crystal & case & method & remark & ¹⁷O NMR quadrupolar coupling parameter C_Q [MHz] & quadrupolar asymmetry \\
\hline
amorphous phase of InGaZnO4 (3 K/ps quench) & O atom (bonded to 1 In, 1 Ga and 2 Zn; 3.96 Å from the defect) at interstitial H (charge +1; as a hydroxyl; nearest metals Ga at 2.3 Å, Ga at 2.6 Å, In at 2.8 Å, In at 3.1 Å and In at 3.1 Å) & r2SCAN & such values missed their lab check; a learned potential made the glass & 3.51 & 0.56 \\